At the transition-state theory on PBEsol with r2SCAN+rVV10's prefactor level, an individual V atom on the (111) surface of Al (remark: the same calculation in r2SCAN+rVV10 missed its lab check on barriers) shows a surface-diffusion hop rate per path, lowest-barrier direction, 25 °C of 3.5e+10 s⁻¹ and a surface-diffusion hop rate per path, lowest-barrier direction, 100 °C of 8.2e+10 s⁻¹.
According to HSE06 hybrid DFT, the manganese interstitial in A-lanthana (with the pure elements as reservoirs) (remark: a lower state may be missing; an unsure finite-size correction; a hybrid suits this metal reservoir poorly; not checked against measurements) has an E<sub>f</sub>(q = +5, E<sub>F</sub> = E<sub>VBM</sub>) of -7.59 eV.